First-principles data

MACE-MPA-0 (machine-learned potential) run on anduoite (RuAs2), +2.4% (001) biaxial strain finished: energy relative to the unstrained cell = 23.11 meV/atom, mean in-plane stress, positive in tension = 8.435 GPa
MACE-MPA-0+D3(BJ) (machine-learned potential) run on AgLi2Cl3 (space group Immm), +0.8% (100) biaxial strain finished: energy relative to the unstrained cell = 0.515 meV/atom, mean in-plane stress, positive in tension = 0.564 GPa